Simulation summary

According to vdW-DF2, Mn1 N2 Se2 (space group P3̄m1) (+3% biaxial strain in the (0001) plane, other dimensions held) has a near-Fermi-level density of states (DOS, window half-width ≈ 0.2 eV) of 0.197 states/eV per atom, a spin polarization near E_F of -60.37 % and a highest spin moment of any atom of 2.962 μB. At the r²SCAN level, Hf1 N3 W2 (space group P2₁/m) shows a lowest zone-center optical phonon frequency (negative if imaginary) of 106.9 cm⁻¹. According to GGA-PBEsol, Hg3Zn3S2Se4 (space group P3m1) has an elastic constant C44 of 16.45 GPa, a VRH Poisson's ratio of 0.353, a speed of sound (longitudinal, polycrystalline) of 3.583 km s⁻¹, a polycrystalline transverse sound velocity of 1.709 km s⁻¹ and a Debye temperature from elastic wave velocities of 197.0 K. According to GGA-PBEsol, As2 Ca2 Sr1 (space group P3̄m1) has a calculated band-gap energy of 1.4 eV. According to HSE, Ag3 Cd1 Ti4 Zr4 (space group I4mm) (on the lattice of Zr4Ti4CuAg3) has a calculated band-gap energy of 0.0 eV. According to vdW-DF3-opt1, Hf2 S1 Se5 Ti1 (space group P3m1) has a calculated band-gap energy of 0.0 eV. According to LAK, Cd1 Pt5 (space group Cmmm) has a near-Fermi-level density of states (DOS, window half-width ≈ 0.2 eV) of 0.912 states/eV per atom. At the r2SCAN+D3(BJ) level, Mo3 Se6 Te2 Ti1 (space group Imm2) (+2.25% biaxial strain in the (010) plane) shows an atomic volume of 23 Å^3/atom.